We ran r²SCAN+U on tetragonal Mg30AlTiO32 (P4/mmm, #123) and found that its total magnetic moment per atom is 0.0 μ_B/atom.

When LiCa2CoN2 (P42/mnm) is calculated with r²SCAN, the total magnetic moment per atom is 0.3 μ_B/atom.

We ran r²SCAN+rVV10 on RuV2Te6 (C2/c) and found that its total magnetic moment per atom is 0.0 μ_B/atom.

We ran r²SCAN+rVV10 on CuSb6O8(SO4)2 (P-1) and found that its total magnetic moment per atom is 0.0 μ_B/atom.

When Rb2CaMnBr6 (R-3) is calculated with r²SCAN+U+rVV10, the total magnetic moment per atom is 0.0 μ_B/atom.

When rhombohedral Ca2EuV2O8 (R-3m, #166) is calculated with r²SCAN, the total magnetic moment per atom is 0.5 μ_B/atom.

When NiHCl4 (P-1) is calculated with r²SCAN+U+rVV10, the total magnetic moment per atom is 0.0 μ_B/atom.

When orthorhombic K2MnAuS4 (Fddd, #70) is calculated with r²SCAN+rVV10, the total magnetic moment per atom is 0.3 μ_B/atom.

When Ba4Y2Cu6NiO15 (Cm) is calculated with r²SCAN+U, the total magnetic moment per atom is 0.0 μ_B/atom.

When rhombohedral K2MnSnBr6 (R-3, #148) is calculated with r²SCAN+U+rVV10, the total magnetic moment per atom is 0.0 μ_B/atom.

When trigonal AgNiNpO6 (P-31c, #163) is calculated with r²SCAN+U, the total magnetic moment per atom is 0.0 μ_B/atom.

When orthorhombic Eu(NH3)2(BH4)2 (Pbcn, #60) is calculated with r²SCAN+rVV10, the total magnetic moment per atom is 0.4 μ_B/atom.

We ran r²SCAN on tetragonal Y4Al (I4/m, #87) and found that its total magnetic moment per atom is 0.0 μ_B/atom.

We ran r²SCAN+U+rVV10 on tetragonal Pb2CuO2Cl2 (I4/mmm, #139) and found that its total magnetic moment per atom is 0.0 μ_B/atom.

We ran r²SCAN on monoclinic Ba3CuTi2O8 (C2/m, #12) and found that its total magnetic moment per atom is 0.1 μ_B/atom.

When monoclinic SrGeRuO5 (C2/c, #15) is calculated with r²SCAN, the total magnetic moment per atom is 0.0 μ_B/atom.